Simulation summary

When trigonal PtTe<sub>5</sub> (0001) in #164 is calculated with r2SCAN+D4, the work function is 4.35 eV.

We ran DFT (r2SCAN) on the (11-20) surface of hexagonal WC in P-6m2 and found that its work function is 4.68 eV. Measurements on WC (P-6m2) find a work function of 3.6 eV (Richardson constant 2.7 A/cm2K2).

We ran DFT (PBEsol) on the (001) surface of tetragonal CrB in I41/amd (no spin) and found that its work function is 4.28 eV. As measured, CrB (Cmcm) has a work function of 3 eV (thermionic emission).

We ran DFT (r2SCAN) on monoclinic LiTl<sub>2</sub>IrO<sub>6</sub> (010) in #14 and found that its work function is 6.12 eV.

When monoclinic Ca<sub>2</sub>Pd<sub>2</sub>Sn (100) in #15 is calculated with DFT (r2SCAN), the work function is 3.01 eV.

When tetragonal Ti<sub>2</sub>Co<sub>4</sub>BeSi (110) in #141 is calculated with DFT (r2SCAN), the work function is 4.37 eV.

We ran r2SCAN+rVV10 on hexagonal YRu<sub>3</sub>B<sub>2</sub> (21-31) in #191 and found that its work function is 4.09 eV.

We ran DFT (r2SCAN) on rhombohedral Zr<sub>8</sub>Re (2-1-13) in #148 and found that its work function is 4.08 eV.